Calculated properties

With rev-vdW-DF2, we obtain for MoNbSe₈W₂ (space group Pmm2) an average volume per atom of 20.8 Å³/atom.

Calculations on BaTeSe (space group Fmmm) with PET-OMat-S (machine-learned potential) (remark: without LO-TO splitting) yield a highest optical phonon frequency at Γ of 223 cm-1.

With DFT (PBEsol), we obtain for GePbSiSn (space group Pmm2) ((001) in-plane biaxial strain of +3%) an average volume per atom of 30.0 Å³/atom.

With DFT-LDA, we obtain for Hf₂O₉Sr₃Zr (space group P4/mmm) a density ρ of 6.983 g/cm3, an average nearest-neighbor distance of 2.203 angstrom, a unit-cell parameter a of 4.077 angstrom, a c of 12.23 angstrom and an average nearest-neighbor distance at the 12-coordinate Sr site of 2.883 angstrom.